triclinic Cl2 Pt1 S1 [P$\bar{1}$] | r2SCAN+rVV10 (remark: doubtful: two programs disagree under rev-vdW-DF2) | cell volume per atom: 22.7 A^3/atom
monoclinic Au1 Sb1 Sn3 [P2$_{1}$/c] | PET-OMAD-S (machine-learned potential) | cell volume per atom: 26.6 A^3/atom
SrIn2SnO6 [R-3] | PBEsol | cell volume per atom: 15.5 A^3/atom
monoclinic Ga5 Mg1 [C2/m] | PBEsol | cell volume per atom: 17.8 A^3/atom
tetragonal Ge1 Zr2 [P4/nmm] | r²SCAN | cell volume per atom: 20.2 A^3/atom
trigonal In2 Se1 Te1 [P$\bar{3}$m1] | HSE06+D3 | cell volume per atom: 33.2 A^3/atom
rhombohedral Al2 Mo3 W2 [R$\bar{3}$m] | PBEsol | cell volume per atom: 15.3 A^3/atom
monoclinic Al3 Ga1 N3 P1 [Pm] | SevenNet-l3i5 (machine-learned potential) | cell volume per atom: 12.8 A^3/atom